## WMoB(1 1 1) surface (#69)
r2SCAN results
work function Φ: 4.19 eV

## Dy$_5$AuTl$_4$(1 1 0) surface (#123)
PBEsol results
work function Φ: 3.59 eV